At the r2SCAN+rVV10 level, a bilayer of SnSSe (S-Sn-Se from the bottom) on ZrSe2 with its upper layer shifted 1/6 of the cell's long diagonal from AbC CbA stacking (sites lettered from the bottom, anions in capitals, strained to a common lattice, AbC AcB is at 1/3) (remark: not checked against measurements) shows a stacking energy with respect to AbC AcB of 51.81 meV per unit cell, a distance from the top atomic plane of the lower layer to the bottom atomic plane of the upper layer of 3.439 angstrom and a Δφ (electrostatic potential in vacuum, above minus below) of 359.3 mV.
According to LDA, a bilayer of HfSSe (S-Hf-Se from the bottom) midway between AbC AcB and AbC BaC stacking (registry given bottom first, anions in caps) (remark: not checked against measurements) has a stacking energy with respect to AbC AcB of 8.22 meV per unit cell, a distance from the top atomic plane of the lower layer to the bottom atomic plane of the upper layer of 3.029 angstrom and a Δφ (electrostatic potential in vacuum, above minus below) of -89.6 mV.